r²SCAN+rVV10 gives BaGePoO6 in P312, no. 149 a volume of 15.3 Å³ per atom.
r2SCAN predicts that YBaNa3O4 in Cm, no. 8 has a volume of 16.2 Å³ per atom.
r2SCAN gives Pb3Pd5Cs in P4/mmm, no. 123 a volume of 24.2 Å³ per atom.
r2SCAN predicts that BeLu2O4 in Pnma, no. 62 has a volume of 12.3 Å³ per atom.
PBE predicts that rock-salt LaO in Fm-3m has a volume of 17.2 Å³ per atom.
r²SCAN+rVV10 gives Ba3PbN in Pm-3m a volume of 33.6 Å³ per atom.
r2SCAN gives Ra5Cl2F8 in P3m1 a volume of 22.0 Å³ per atom.
r²SCAN+rVV10 predicts that Cd3HgLi8Cl16 in Pm, no. 6 has a volume of 20.4 Å³ per atom.